Simulation summary

compound & system & functional & remark & result \\
\hline
a-InGaZnO$_{4}$ at a low density of 5.24 g/cm³ & O atom (bonded to 1 In, 2 Ga and 1 Zn at 1.93 to 2.19 Å), defect-free, quenched sample 1 & r2SCAN & such values missed their lab check; a learned potential made the glass & ¹⁷O quadrupole coupling C_Q (eQV_zz/h) -1.79 MHz; quadrupolar asymmetry 0.68 \\
amorphous In-Ga mixed oxide with a molar In-to-Ga ratio of 1:1 & O atom (bonded to 2 In and 1 Ga; 3.28 Å from the defect) at interstitial H (charge -1; as H on metal; nearest metals In at 1.8 Å, Ga at 2.7 Å, In at 2.8 Å, Ga at 2.9 Å and Ga at 3.1 Å) & HSE06 on r2SCAN geometries & such values missed their lab check; a learned potential made the glass; usually not the lowest form at this charge & ¹⁷O quadrupole coupling C_Q (eQV_zz/h) 5.99 MHz \\
non-crystalline In–Ga–Zn oxide with [In]:[Ga]:[Zn] = 4:2:3 & O atom (bonded to 2 In, 1 Ga and 1 Zn; 3.15 Å from the defect) at interstitial H (charge -1; as a hydroxyl; nearest metals In at 2.6 Å, In at 2.7 Å, In at 3.0 Å, Zn at 3.0 Å and In at 3.2 Å) & r2SCAN & such values missed their lab check; a learned potential made the glass; metals trap two of the electrons, and in HSE06 such forms are almost never as stable as charge +1 & ¹⁷O quadrupole coupling C_Q (eQV_zz/h) -2.51 MHz; quadrupolar asymmetry 0.88 \\
amorphous In-Zn oxide (In:Zn = 1:3) & O atom (bonded to 4 Zn; 3.84 Å from the defect) at interstitial H (charge +1; as a hydroxyl; nearest metals Zn at 2.3 Å, In at 2.7 Å, Zn at 2.7 Å, Zn at 2.8 Å and In at 2.8 Å) & HSE06 on r2SCAN geometries & such values missed their lab check; a learned potential made the glass & ¹⁷O quadrupole coupling C_Q (eQV_zz/h) 2.40 MHz \\
amorphous In-Ga mixed oxide with a molar In-to-Ga ratio of 3:1 & O atom (bonded to 3 In; 2.71 Å from the defect) at an O vacancy (charge 0; the missing O was bonded to 4 In; nearest metals In at 1.9 Å, In at 2.1 Å, In at 2.3 Å, In at 3.0 Å and Ga at 3.2 Å) & r2SCAN & such values missed their lab check; a learned potential made the glass; it may ionize in a larger cell & ¹⁷O quadrupole coupling C_Q (eQV_zz/h) 4.71 MHz; quadrupolar asymmetry 0.56 \\
non-crystalline In–Ga–Zn oxide with [In]:[Ga]:[Zn] = 2:1:1 & O atom (bonded to 2 Ga and 2 Zn; 3.10 Å from the defect) at an O vacancy holding two H (charge +2; as one H on metal and a hydroxyl; the missing O was bonded to 2 Ga and 1 Zn; nearest metals Ga at 1.8 Å, Ga at 1.9 Å, Zn at 2.1 Å, Ga at 2.5 Å and Ga at 3.7 Å) & r2SCAN & such values missed their lab check; a learned potential made the glass & ¹⁷O quadrupole coupling C_Q (eQV_zz/h) -3.23 MHz; quadrupolar asymmetry 0.61 \\
amorphous In-Ga-Zn oxide (In:Ga:Zn = 1:1:2) & O atom (bonded to 2 In and 1 Ga; 3.36 Å from the defect) at interstitial H (charge -1; as H on metal; nearest metals Zn at 1.5 Å, In at 2.0 Å, In at 3.3 Å, Zn at 3.6 Å and In at 3.7 Å) & HSE06 on r2SCAN geometries & such values missed their lab check; a learned potential made the glass; usually not the lowest form at this charge; includes a lasting rearrangement of the glass & ¹⁷O quadrupole coupling C_Q (eQV_zz/h) 4.84 MHz \\
non-crystalline In–Ga–Zn oxide with [In]:[Ga]:[Zn] = 3:1:2 & O atom (bonded to 3 In and 1 Ga at 1.85 to 2.38 Å), defect-free, quenched sample 6 & LAK on r2SCAN geometries & such values missed their lab check; a learned potential made the glass & ¹⁷O quadrupole coupling C_Q (eQV_zz/h) 2.78 MHz \\
non-crystalline In–Ga–Zn oxide with [In]:[Ga]:[Zn] = 1:2:1 & O atom (bonded to 2 Ga and 2 Zn; 3.50 Å from the defect) at interstitial H (charge +1; as a hydroxyl; nearest metals Ga at 2.4 Å, Ga at 2.4 Å, Zn at 2.4 Å, Ga at 2.7 Å and Zn at 2.8 Å) & r2SCAN & such values missed their lab check; a learned potential made the glass; the sign means little, as η is near 1 & ¹⁷O quadrupole coupling C_Q (eQV_zz/h) -2.30 MHz; quadrupolar asymmetry 0.91 \\
amorphous In-Ga-Zn oxide (In:Ga:Zn = 1:3:6) & O atom (bonded to 1 In, 1 Ga and 2 Zn; 3.79 Å from the defect) at interstitial H (charge -1; as H on metal; nearest metals Ga at 1.6 Å, Zn at 1.9 Å, Ga at 2.5 Å, Zn at 3.2 Å and Zn at 3.5 Å) & r2SCAN & such values missed their lab check; a learned potential made the glass; usually not the lowest form at this charge; the sign means little, as η is near 1 & ¹⁷O quadrupole coupling C_Q (eQV_zz/h) -2.44 MHz; quadrupolar asymmetry 0.93 \\
non-crystalline In–Ga–Zn oxide with [In]:[Ga]:[Zn] = 5:1:6 & O atom (bonded to 1 In, 1 Ga and 1 Zn; to 2 In, 1 Ga and 1 Zn without the defect; 2.62 Å from the defect) at an O vacancy holding two H (charge 0; as two H on metals; the missing O was bonded to 2 In and 1 Ga; nearest metals Ga at 1.8 Å, In at 2.1 Å, Zn at 3.0 Å, In at 3.2 Å and Zn at 3.4 Å) & r2SCAN & such values missed their lab check; a learned potential made the glass; includes a lasting rearrangement of the glass & ¹⁷O quadrupole coupling C_Q (eQV_zz/h) 6.08 MHz; quadrupolar asymmetry 0.39 \\
non-crystalline In–Ga–Zn oxide with [In]:[Ga]:[Zn] = 4:1:1 & O atom (bonded to 3 In and 1 Zn; 3.97 Å from the defect) at an O vacancy holding two H (charge +2; as one H on metal and a hydroxyl; the missing O was bonded to 2 In, 1 Ga and 1 Zn; nearest metals In at 1.6 Å, Ga at 2.4 Å, In at 2.5 Å, Zn at 2.8 Å and In at 3.7 Å) & HSE06 on r2SCAN geometries & such values missed their lab check; a learned potential made the glass; the sign means little, as η is near 1 & ¹⁷O quadrupole coupling C_Q (eQV_zz/h) 3.28 MHz \\
amorphous Ga-Zn oxide (Ga:Zn = 5:1) & O atom (bonded to 2 Ga and 1 Zn; 2.64 Å from the defect) at interstitial H (charge -1; as H on metal; nearest metals Zn at 1.7 Å, Ga at 1.7 Å, Zn at 3.1 Å, Ga at 3.2 Å and Zn at 3.2 Å) & HSE06 on r2SCAN geometries & such values missed their lab check; a learned potential made the glass; usually not the lowest form at this charge; includes a lasting rearrangement of the glass & ¹⁷O quadrupole coupling C_Q (eQV_zz/h) 6.18 MHz \\
non-crystalline Ga$_{2}$O$_{3}$ & O atom (bonded to 3 Ga; 3.72 Å from the defect) at an O vacancy holding one H (charge -1; as H on metal; the missing O was bonded to 3 Ga; nearest metals Ga at 1.7 Å, Ga at 1.9 Å, Ga at 2.2 Å, Ga at 2.7 Å and Ga at 3.2 Å) & HSE06 on r2SCAN geometries & such values missed their lab check; a learned potential made the glass; metals trap two of the electrons, and in HSE06 such forms are almost never as stable as charge +1 & ¹⁷O quadrupole coupling C_Q (eQV_zz/h) 7.47 MHz \\